Within PET-OMat-S (machine-learned potential), orthorhombic SnInAg in Amm2, No. 38 (remark: doubtful: it relaxed to a cell whose proportions differ from the given one's by over 8%) is found to have an E_form of 0.00 eV per atom.
orthorhombic AuLiO in Fddd, No. 70 (at 5 GPa) was studied in DFT (PBE), where its V/N equals 12.5 Å3/atom.